Simulation summary

| formula | symmetry | case | theory | surface energy [J/m2] |
|---|---|---|---|---|
| dicalcium silicide (Ca2Si) | Fm-3m, cubic | (110) face | DFT-r2SCAN | 0.73 |